{"compound": "AlN", "system": "As_i defect, defect charge of -1", "method": "HSE", "remark": "rough, as a distortion around the defect is nearly unstable", "stretching force constant between As and N (the nearest N) [eV/Å²]": 20.0, "stretching force constant between As and Al (the nearest Al) [eV/Å²]": 16.1, "stretching force constant between As and Al (the 2nd nearest Al) [eV/Å²]": 13.8}